KTlSrCl6 [P-31c]
functional: r²SCAN+rVV10
mean Bader charge (K): 0.87 e
mean Bader charge (Tl): 1.41 e
mean Bader charge (Sr): 1.64 e
mean Bader charge (Cl): -0.65 e

C20H20CuF6N4P [No. 82]
functional: r²SCAN+rVV10
mean Bader charge (N): -1.32 e
mean Bader charge (H): 0.09 e
mean Bader charge (Cu): 0.78 e
mean Bader charge (C): 0.19 e
mean Bader charge (P): 3.99 e
mean Bader charge (F): -0.83 e

intermetallic NpRh3Zn2 [No. 164]
functional: DFT (r2SCAN)
mean Bader charge (Np): 1.27 e
mean Bader charge (Rh): -0.64 e
mean Bader charge (Zn): 0.33 e

intermetallic Ca8AgGa2 [No. 12]
functional: DFT (r2SCAN)
mean Bader charge (Ca): 1.17 e
mean Bader charge (Ag): -3.21 e
mean Bader charge (Ga): -3.06 e

cesium potassium cadmium antimonide Cs2K2CdSb2 [No. 166]
functional: r²SCAN+rVV10
mean Bader charge (Cs): 0.69 e
mean Bader charge (K): 0.77 e
mean Bader charge (Cd): -0.19 e
mean Bader charge (Sb): -1.36 e

intermetallic Ca5Sn4 [No. 12]
functional: DFT (r2SCAN)
mean Bader charge (Ca): 1.34 e
mean Bader charge (Sn): -1.67 e

intermetallic TiTa3Mn4 [No. 123]
functional: DFT (r2SCAN)
mean Bader charge (Ti): 1.23 e
mean Bader charge (Ta): 0.70 e
mean Bader charge (Mn): -0.83 e

Zr4CSb2N [P-3m1]
functional: DFT (r2SCAN)
mean Bader charge (Zr): 1.62 e
mean Bader charge (C): -2.21 e
mean Bader charge (Sb): -1.14 e
mean Bader charge (N): -1.97 e